First-principles data

the aqueous conversion of [Ga(H2PO4)(OH)(H2O)4]⁺ (octahedral, singlet, ligand bound by 1 phosphoryl O, protonated at phosphoryl O ×2) to [Ga(HPO4)(H2O)4]⁺ (octahedral, singlet, ligand bound by 2 phosphoryl O, protonated at phosphoryl O) (balanced by liquid water; ligand, in any protonation state: phosphate) was studied in r²SCAN-D4/SMD//B3LYP-D4 with no outer waters (remark: not checked against measurements), where its standard Gibbs energy change at 25 °C equals 23.9 kJ/mol.
Within r²SCAN+rVV10, O2 adsorbed on amorphous SiO2 with 4.1 F per nm² (coverage 0.69 per nm², intact) (remark: one small patch, and a learned potential made the glass; the surface is metastable, as it has a lower form) is found to have a deformation energy of the surface of 0.00 eV, a deformation energy of the adsorbate of 0.00 eV, an interaction energy of the deformed adsorbate and surface of -0.21 eV, a nonlocal dispersion term of the adsorption energy of -0.15 eV, a zero-point energy change on adsorption of 0.02 eV and a highest harmonic wavenumber of the adsorbate of 1619 cm-1.
Within optB88-vdW//rev-vdW-DF2, the surface reaction Ru(C2H5)(CO)_ads → Ru(CO)_ads + C2H5_ads over Ru(10-15) (remark: the same calculation in rev-vdW-DF2 missed its lab check) is found to have an activation barrier from the adsorbed reactant of 0.25 eV.
a shorted capacitor of tetragonal (P4mm) KNbO3 (001) between Ir-ended IrAl(001) electrodes (17 cation planes thick, ending in KO, CsCl-type IrAl strained to fit the film, abrupt single-domain model, at the interface that the polarization points toward) was studied in r²SCAN+rVV10 (remark: not checked against measurements; the electrode is strained by up to 6.1%), where its distance from the film's outermost cations to the electrode's first plane equals 2.56 Å, its buckling of the electrode's first plane equals 0.22 Å, its Bader charge of the nearer half of the electrode equals 0.77 e/nm², its mean Bader charge of the film's outermost O equals -1.12 e and its greatest height of the film's O beyond its outermost cations equals 0.30 Å.
A free-standing 2.97 nm thick (111) film of cobalt disilicide (CoSi2) (space group Fm-3m, #225) (29 atomic layers, both faces Si-terminated and cut 1.53 Å above the next Si layer) was studied in RPBE on rescaled r²SCAN geometries (remark: this method missed its lab check on elements' work functions), where its work function equals 5.43 eV.
Within ωB97M-V//ωB97X-D3(BJ), ZrF3(OH2)⁻ formation by electron attachment to gas-phase ZrF4(OH2) with loss of a neutral fluorine atom (remark: not checked against measurements) is found to have a thermochemical threshold energy at 0 K of 6.04 eV.
the Σ5 (001) twist grain boundary in rock-salt TaC was studied in PBEsol + Landauer transport (remark: the same calculation in r2SCAN missed its lab check on pure metals' clean boundaries), where its specific resistance equals 2.14 fΩ m², its mean electron reflection probability equals 66.9 % and its Landauer conductance per area equals 0.3122 ×10¹⁵ S/m².
The P_i defect in indium(III) phosphide (InP) (charge +1, atom: In with 3 P at 2.45 to 2.48 Å, part of the defect) was studied in PBEsol ΔSCF on r²SCAN geometries (remark: such values missed their lab check, which had only other elements; one k-point can split like atoms by about 0.3 eV), where its core-level In 3d binding-energy shift (relative to the perfect crystal) equals 0.51 eV.
A Ga atom (with a share of the trapped electrons; neighbours O at 1.82, 1.87 and 1.93 Å; nearest metal Ga at 2.34 Å; 4.9 Å from the defect) at interstitial H (charge -1; as a hydroxyl; nearest metals Ga at 2.4 Å, Zn at 2.5 Å, Zn at 2.6 Å, Zn at 2.7 Å and Ga at 2.9 Å) in amorphous phase of In-Ga-Zn-O with 1:3:6 cation stoichiometry was studied in HSE06 on r²SCAN geometries (remark: such values missed their lab check; a learned potential made the glass; metals trap two of the electrons, and in HSE06 such forms are almost never as stable as charge +1; includes a lasting rearrangement of the glass; the sign means little, as η is near 1), where its quadrupole coupling C_Q of ⁷¹Ga equals -19.7 MHz and its field-gradient asymmetry η equals 0.92.
gaseous Si(vinyl)Cl (name: chloro(vinyl)silicon) was studied in ωB97M-V//ωB97X-D3(BJ), where its Si 3p share of the orbital emptied by vertical ionization equals 36 %, its Si 3s share of the orbital emptied by vertical ionization equals 26 %, its Cl 3p share of the orbital emptied by vertical ionization equals 15 %, its C 2p share of the orbital emptied by vertical ionization equals 12 %, its H 1s share of the orbital emptied by vertical ionization equals 4 % and its root-mean-square radius of the orbital emptied by vertical ionization equals 1.8 Å.
the elementary step CHCCHCC* → CCCHCC* + H* at the Al/Co-terminated (110) surface of CoAl was studied in rev-vdW-DF2 (remark: this method missed its lab check), where its activation barrier from the adsorbed reactant equals 1.04 eV.
Within r²SCAN, an In atom (bonded to 6 O; 3.91 Å from the defect) at an O vacancy (charge +2; the missing O was bonded to 1 In and 3 Zn; nearest metals Zn at 2.0 Å, In at 2.3 Å, Zn at 2.4 Å, Zn at 2.5 Å and In at 3.6 Å) in amorphous phase of In-Ga-Zn-O with 5:1:6 cation stoichiometry (remark: not checked against measurements; a learned potential made the glass; without the cell's charged background, about 0.2 eV higher per unit of positive charge; with the core hole its sign may differ) is found to have an initial-state In 1s binding-energy shift (relative to its element's mean in the defect-free film) of -0.46 eV and an initial-state In 1s binding-energy shift (relative to the same atom without the defect) of 0.02 eV.
The recoil ejection of W from the surface of clean W(100) (kick along the outward normal to the W atom, which has 9 W-W bonds to the surface and is outermost, 0.80 nm² cell at 0 K, one trajectory after a recoil of 8.911 eV) was studied in r²SCAN molecular dynamics, where its rise of the W (at 192.06 fs) equals 3.52 Å and its rise of the W (at 246.06 fs) equals 4.02 Å.
Within binary-encounter-Bethe (BEB) theory on Hartree-Fock orbitals with an ωB97M-V threshold, gaseous WHF2 (name: difluorohydridotungsten) (remark: not checked against measurements; Hartree-Fock's electronic state may differ from DFT's; a ground state's spin is unsure) is found to have an electron-impact ionization rate coefficient (Maxwellian electrons, kT = 2 eV) of 1.6e-16 m³/s, an electron-impact ionization rate coefficient (Maxwellian electrons, kT = 3 eV) of 1.2e-15 m³/s, an electron-impact ionization rate coefficient (Maxwellian electrons, kT = 5 eV) of 7.7e-15 m³/s and an electron-impact ionization rate coefficient (Maxwellian electrons, kT = 10 eV) of 4.2e-14 m³/s.
Within PBE0-D3(BJ)//ωB97X-D3(BJ), the formation of the GeH⁺/I⁻ ion pair in electron collisions with free GeHI molecules (remark: not checked against measurements) is found to have a thermochemical threshold energy at 0 K of 7.75 eV.
Ti(CH3NCH2) on the silicon-terminated (021) surface of C49-phase TiSi2 (lattice parameters a < c < b) was studied in rev-vdW-DF2, where its net Bader charge on the adsorbate equals 0.23 e, its work function change on adsorption (one adsorbate per 1.36 nm²) equals -0.51 eV and its highest harmonic wavenumber of the adsorbate equals 2956 cm-1.
gaseous Te(CF3) (name: (trifluoromethyl)tellurium) was studied in ωB97M-V//ωB97X-D3(BJ) (remark: not checked against measurements), where its vertical ionization energy equals 9.42 eV, its adiabatic ionization energy equals 9.27 eV, its vertical electron affinity equals 2.48 eV, its adiabatic electron affinity equals 2.60 eV and its anion vertical detachment energy equals 2.70 eV.
the surface reaction Si3H8_ads + Br_ads → SiH3SiH2SiH2_ads + HBr_ads on Si-terminated TaSi2(10-12) was studied in rev-vdW-DF2, where its Si-H distance in the transition state (breaking bond) equals 2.03 Å, its H-Br distance in the transition state (forming bond) equals 1.77 Å, its magnitude of the transition state's imaginary frequency (rigid slab) equals 785 cm-1, its net Bader charge on the adsorbate in the transition state equals -0.71 e and its zero-point correction to the forward barrier equals -0.12 eV.
The Co_Cd defect in wurtzite cadmium sulphide (space group P63mc, #186) was studied in r²SCAN+rVV10 with HSE06 band edges (remark: this method missed its lab check), where its highest stable charge equals 1 e and its lowest stable charge equals 0.00 e.
An In atom (bonded to 6 O; 3.49 Å from the defect) at an O vacancy holding two H (charge 0; as two H on metals; the missing O was bonded to 4 In; nearest metals In at 2.0 Å, In at 2.2 Å, In at 2.3 Å, In at 2.6 Å and In at 3.7 Å) in a-In2O3 was studied in HSE06 on r²SCAN geometries (remark: such values missed their lab check, which had only other elements; a learned potential made the glass), where its quadrupole coupling C_Q of ¹¹⁵In equals -190 MHz.
Within PBE0-D3(BJ), the gas-phase reaction [AgMe]2 → 2 AgMe (remark: not checked against measurements) is found to have a dissociation enthalpy at 298 K of 74.1 kJ/mol and a reaction entropy at 298 K and 1 bar of 114 J/(mol K).
zinc blende Zn0.67Mg0.33O with uncompensated vacancies on 6.25% of the O sites (stress-free, one quasi-random Zn32Mg16O45 cell) was studied in r²SCAN+rVV10 (remark: not checked against measurements), where its lattice constant a equals 4.499 Å.
Within r²SCAN-D4//ωB97X-D3(BJ), the pre-reaction complex of the gas-phase protolysis SiBr4 + N2H4 → SiBr3NHNH2 + HBr (singlet) (remark: not checked against measurements) is found to have an enthalpy at 298 K relative to the separated reactants of -32.6 kJ/mol.
Within LC-ωPBE-D3(BJ)/SMD//B3LYP-D4, the splitting of Si(OSiH3)2F-OSiH3 (model cluster for SiO2) at its Si–O bond by aqueous HF with two etchant molecules taking part (3 further explicit waters, etchant at 1 mol/L, its parts already together, associative path) (remark: this method missed its lab check) is found to have a Gibbs energy of the reactant complex relative to the separated reactants (25 °C) of 35.6 kJ/mol, a Gibbs energy of the first transition state relative to the separated reactants (Si-F forms and H transfer, 25 °C) of 63.5 kJ/mol, a Gibbs energy of the first intermediate relative to the separated reactants (adduct, 25 °C) of 40.5 kJ/mol, a Gibbs energy of the second transition state relative to the separated reactants (2 H transfers, 25 °C) of 49.3 kJ/mol, a Gibbs energy of the second intermediate relative to the separated reactants (adduct, 25 °C) of 49.9 kJ/mol and a Gibbs energy of the third transition state relative to the separated reactants (Si-O breaks, 25 °C) of 61.6 kJ/mol.
Within HSE, Hf on As's site in As2Se3 (space group C2/m) (on the 4i site with 6 Se neighbours at a mean 2.68 Å) (remark: this method missed its lab check) is found to have a highest stable charge of 1 e and a lowest stable charge of -1 e.
a cross-layer V_Se–V_Se divacancy in free-standing monolayer 1T-SnSe2 was studied in HSE, where its highest stable charge equals 2 e and its lowest stable charge equals 0.00 e.
Within one-shot HSE06 on r²SCAN+rVV10 orbitals and geometries, a free-standing (101) film of 6 cation layers cut from tetragonal (P42/nmc) HfO2 (indexed on a 3.6 × 3.6 × 5.2 Å cell, bare, doped with 1 Zr for Hf per 45 Å² cell, dopants in the middle layers) (remark: not checked against measurements; the doped film is only metastable; the k-mesh can miss a band edge) is found to have an ionisation energy (mean of both faces) of 7.91 eV, an electron affinity (mean of both faces) of 2.02 eV and a theoretical band gap (counting any surface states) of 5.89 eV.
Within DFT-LDA, SmAlO3 in the ilmenite (FeTiO3-type) structure (stress-free) (remark: not checked against measurements; the ilmenite-type cell's phonons weren't tested) is found to have an energy relative to the perovskite phase of 1305.2 meV per formula unit.
an adlayer of TaCp on Al-terminated Al3Ta(110) (1.86 nm² cell) was studied in RPBE//rev-vdW-DF2 (remark: not checked against measurements; lies above a mixture of thinner and denser layers in rev-vdW-DF2; the program warned about an electronic state), where its mean formation energy per adsorbate (3.2 per nm², against Ta(s), CH4(g) and H2(g)) equals 6.32 eV.
interstitial H at the (211) twin boundary in θ-CuAl2 (1.36 solute atoms per nm²) was studied in r²SCAN + Landauer transport (remark: this method missed its lab check on pure metals' clean boundaries; may include another fault beside the boundary; may not be converged), where its specific resistance added to the clean boundary's equals 0.041 fΩ m², its specific resistance equals 0.954 fΩ m², its mean electron reflection probability equals 47.6 % and its Landauer conductance per area equals 0.4985 ×10¹⁵ S/m².
The reaction BH3(g) → BH2* + H* (dissociative adsorption) at two bonded surface atoms (bare Ge and bare Ge) on otherwise H-saturated Si(110) (1.25 nm² cell) was studied in transition-state theory on RPBE//r²SCAN+rVV10 (remark: r2SCAN+rVV10 missed its lab check on barriers), where its log10 of the rate constant of crossing the barrier in s⁻¹ (from the adsorbed state, 400 °C) equals 12.1.
InMe3 on the adsorbate-free Ta(110) surface (coverage 0.81 per nm², intact) was studied in r²SCAN+rVV10 (remark: at best metastable, as a reacted form is lower in r2SCAN+rVV10), where its deformation energy of the surface equals 0.75 eV, its deformation energy of the adsorbate equals 2.96 eV, its interaction energy of the deformed adsorbate and surface equals -6.26 eV and its nonlocal dispersion term of the adsorption energy equals -0.53 eV.